DFT results

At the HSEsol+SOC level, Ir2Nb3V3 (space group R32) shows a computed band gap of 0.0 eV.

According to GW (G0W0 from r2SCAN), montroydite (HgO) (under biaxial strain of -2% in the (001) plane) has a computed minimum direct band gap of 3.076 eV.

According to MACE-MPA-0 (machine-learned potential), CdCu2Mg2 (space group I4/mmm) (remark: doubtful: the cell is unstable against strain in DFT) has a C11 of 23.64 GPa, a C12 of 65.56 GPa, a C13 of 42.94 GPa, a C33 of 92.41 GPa and a C44 of -13.18 GPa.

According to r2SCAN+D4+SOC, delafossite CuInO2 (applied [0001]–[1-100] shear of +3.6%) has a strain energy per atom of 0.984 meV/atom and a shear stress τ of 0.646 GPa.

At the r2SCAN level, Al2MoPt (space group P4/mmm) shows a density of 9.820 g/cm3, a mean nearest-neighbour (NN) spacing of 2.676 Å, a unit-cell parameter a of 4.168 Å, a unit cell dimension c of 3.359 Å and an average Pt-site bond length (12 nearest neighbors) of 2.766 Å.

At the MACE-MPA-0 (machine-learned potential) level, Mo6NiRu (space group Pm-3) (remark: without LO-TO splitting) shows a highest optical phonon frequency at Γ of 181 cm^-1.

At the HSE12s level, Bi2Cd2Sr (space group P-3m1) shows a N(E) within ~0.2 eV of E_F of 0.031 states/eV per atom, a VRH shear modulus G of 17.88 GPa, an E_VRH of 46.03 GPa, a Poisson's ratio (Hill) of 0.287, a polycrystalline longitudinal sound velocity of 2.847 km s⁻¹ and a S-wave velocity of the polycrystalline material of 1.556 km s⁻¹.

According to PET-OMat-S (machine-learned potential), PdPtZnZr (space group Imm2) (lattice parameters set to ZrPtNiZn values) (remark: without LO-TO splitting) has a highest optical phonon frequency at Γ of 206 cm^-1.

At the r2SCAN level, GaTa3 (space group Pmmn) shows a volume of 17 A^3/atom.

According to mBJ, Ga2MnO4 (space group I-4) has a net magnetization of 0.7 μ_B/atom.

According to r2SCAN+D3(BJ), Zn2InN (space group P63/mmc) (on the lattice of Mg2InN) has a N(E) within ~0.2 eV of E_F of 0.320 states/eV per atom.

According to CAM-B3LYP, O2Sn (space group Ima2) has a computed minimum direct band gap of 7.238 eV. Experiment gives O2Sn (P42/mnm) a band gap of 3.5 eV (n-type electrode).

At the AM05 level, NbSi2C3 (space group I-4m2) shows a N(E) within ~0.2 eV of E_F of 0.441 states/eV per atom.

According to r2SCAN, SiTi2 (space group I4/mcm) has a unit-cell parameter a of 6.134 Å, a unit cell dimension c of 4.919 Å, a density of 4.444 g/cm3, a mean nearest-neighbour (NN) spacing of 2.573 Å and an average distance from Ti to its 15 nearest neighbors of 2.978 Å.

At the mBEEF level, FeMn3 (space group Pm-3m) shows a volume of 10 A^3/atom.

According to SevenNet-0 (machine-learned potential), Mg3NSb (space group Pm-3m) (under biaxial strain of +0.8% in the (001) plane) has a volume of 17 A^3/atom.

According to OFR2, Au2Nb (space group I4/mmm) has a N(E) within ~0.2 eV of E_F of 0.601 states/eV per atom and an average Fermi velocity of 6.994 10⁵ m/s.

At the HSE06 level, xenotime-type AsGdO4 (applied [110]–[001] shear of +3.38%) shows a lowest zone-center optical phonon frequency (negative if imaginary) of 99.33 cm^-1.

According to HSE06, Au2Cu2SbSn (space group I4mm) has a lowest zone-center optical phonon frequency (negative if imaginary) of 35.40 cm^-1.

At the PBEsol level, ordered Cd0.75Zn0.25Se0.75Te0.25 (space group Cm) (uniaxial [100] strain of +1.5%) shows a lowest zone-center optical phonon frequency (negative if imaginary) of 29.19 cm^-1.

At the r2SCAN level, ordered Cd0.75Zn0.25S0.75Se0.25 (space group R3m) shows a unit-cell parameter a of 8.210 Å, a unit cell dimension c of 10.12 Å, a density of 4.873 g/cm3 and a mean nearest-neighbour (NN) spacing of 2.441 Å.

According to HSE06, Al2In2O8Sn (space group C2/m) has a computed band gap of 4.1 eV.

According to PBEsol, Al3Lu2Pt (space group R-3m) (lattice parameters set to La2PtAl3 values) has a N(E) within ~0.2 eV of E_F of 0.611 states/eV per atom, a direction-averaged Drude plasma frequency of 4.534 eV, an in-plane Drude plasma frequency of 4.442 eV, an ω_p ∥ c of 4.714 eV, a bulk resistivity × MFP, directional mean of 12.97 10⁻¹⁶ Ω m² and a ρ_0λ within the basal plane of 13.70 10⁻¹⁶ Ω m².

At the PBEsol level, La3P2Te (space group Immm) (remark: doubtful: it relaxed to a cell whose proportions differ from the given one's by over 8%) shows a volume of 29 A^3/atom.